Computed values

| formula | symmetry | system | method | remark | theoretical band gap [eV] | experimental value |
|---|---|---|---|---|---|---|
| Ag<sub>2</sub>F<sub>7</sub>NO | P1, #1 | - | HSE | - | 3.34 | - |
| AgZn2AlSe4 | I-42m | - | HSE | - | 2.16 | - |
| CdIn<sub>2</sub>Li | P4/mmm, #123 | - | r²SCAN | - | 0.00 | - |
| Cu<sub>3</sub>Ga<sub>3</sub>Hg<sub>2</sub>Si<sub>4</sub>Te<sub>16</sub> | P-4, #81 | - | HSE | - | 1.50 | - |
| Al<sub>3</sub>Cu<sub>12</sub>FeS<sub>16</sub> | I-43m, #217 | - | r²SCAN | - | 0.00 | - |
| Al<sub>9</sub>Sb<sub>7</sub>Te<sub>3</sub> | Cm, #8 | - | HSE | - | 0.53 | - |
| Hg<sub>6</sub>O<sub>24</sub>PbSrTi<sub>8</sub> | R3, #146 | - | DD-r2SCANH with spin-orbit coupling | - | 2.81 | - |
| Al<sub>3</sub>F<sub>12</sub>MgNO | R3m, #160 | - | HSE | - | 3.94 | - |
| Al<sub>6</sub>Mg<sub>5</sub>O<sub>14</sub> | P-1, #2 | - | DD-RSH-CAM | - | 8.90 | - |
| AsHgLiS<sub>4</sub> | I-4, #82 | start: r²SCAN | GW (G0W0@r2SCAN) | - | 3.14 | - |
| BiLu<sub>7</sub>Mo<sub>4</sub>O<sub>24</sub> | P1, #1 | - | r2SCAN+U | - | 2.09 | - |
| CdPo | F-43m, #216 | - | HSE | without spin-orbit coupling | 0.18 | - |
| BrFPb | Pnma, #62 | - | DD-r2SCANH with spin-orbit coupling | - | 4.58 | - |
| BeGaAsTe | P3m1 | - | r2SCAN+rVV10 | - | 0.72 | - |
| LiO<sub>2</sub>Sc | I4<sub>1</sub>/amd, #141 | - | DD-r2SCANH | - | 6.95 | - |
| MoO<sub>5</sub>V | P4/n, #85 | - | HSE | - | 3.06 | optical gap 0.9 eV (direct allowed extrapolation, lower of two edges, photoacoustic spectroscopy) |
| Ca2GeTeO7 | Imma | - | G0W0 with spin-orbit coupling | - | 4.57 | - |
| Cs<sub>2</sub>PbSi | P-42c, #112 | - | HSE | - | 1.30 | - |
| CoSeSi | P2<sub>1</sub>/c, #14 | - | r2SCAN+rVV10 | - | 0.19 | - |
| Au<sub>3</sub>Cu<sub>3</sub>Ta<sub>2</sub>Te<sub>8</sub> | R3m, #160 | - | r²SCAN | - | 1.31 | - |
| O<sub>8</sub>PbRe<sub>2</sub> | P-3, #147 | - | G0W0 with spin-orbit coupling | - | 5.94 | - |
| CsSi8H | P21/m | - | r²SCAN | - | 0.54 | - |
| BaCaS<sub>4</sub>SeSnSr<sub>2</sub> | Pmn2<sub>1</sub>, #31 | - | TASK | - | 1.08 | - |
| Mg2CdTe3 | Imm2 | - | HSE | - | 2.69 | - |
| NiAs-type BeTe | P6<sub>3</sub>/mmc, #194 | - | HSE | - | 0.00 | BeTe (F-43m): band gap 2.8 eV |
| pyrochlore Nd<sub>2</sub>O<sub>7</sub>Zr<sub>2</sub> | - | - | HSE | 4f levels left out | 5.12 | - |
| BaNa<sub>2</sub>O<sub>8</sub>W<sub>2</sub> | R-3, #148 | - | r²SCAN | - | 5.76 | - |
| HgO<sub>8</sub>SmW<sub>2</sub> | P-1, #2 | - | HSE | 4f levels left out | 3.75 | - |
| AgScSe<sub>2</sub> | P-3m1, #164 | - | HSE | - | 1.53 | - |
| Bi2Nb3Te5 | R3m | - | HSE | - | 0.93 | - |
| CaSb2Te4 | R-3m | - | HSE | - | 0.88 | - |
| Li2CaSn2Te4 | R-3m | - | HSE | - | 1.57 | - |